DFT results

| formula | symmetry | system | theory | remark | result |
|---|---|---|---|---|---|
| HgZnTe2 | P-4m2 | - | PBE+D3(BJ) | doubtful: it includes the strain energy of another functional's geometry | ΔE_f -0.2 eV atom⁻¹ |
| orthorhombic RuTe₂ | - | +2.4% uniaxial strain parallel to [100] | PET-MAD-S 1.6 (machine-learned potential) | - | strain energy per atom 4.906 meV/atom; stress along the uniaxial loading direction (positive for tension) 2.821 GPa |
| copper bismuth bromide (CuBiBr₄) | Cmmm | - | SevenNet-l3i5 (machine-learned potential) | doubtful: it relaxed to a cell whose proportions differ from the given one's by over 8% | mean atomic volume 35 Å³ per atom |
| Zr5Al2C3 | R-3m | - | optB88-vdW | - | N(E) within ~0.2 eV of E_F 0.309 states/eV per atom |
| titanium vanadium oxide (TiVO₄) | I4̄m2 | +3.6% uniaxial strain parallel to [001] | PBE | - | cell parameter a 3.727 angstrom; length of lattice vector c 9.911 angstrom; ρ 3.928 g cm⁻³; average nearest-neighbor distance 1.921 angstrom; smallest first-neighbour distance of oxygen 1.912 angstrom; d_max from O to its first coordination shell 2.047 angstrom |
| cesium sodium copper oxide (Cs₂NaCuO₂) | C2/m | - | PBEsol | without LO-TO splitting | highest-frequency Γ mode without LO–TO splitting 614 cm^-1 |
| Ge2Si | Fm-3m | - | PET-OMat-S (machine-learned potential) | without LO-TO splitting | highest-frequency Γ mode without LO–TO splitting 215 cm^-1 |
| AsNbSe₄ | Cmmm | - | revPBE | - | DOS at the Fermi level 0.262 states/eV per atom |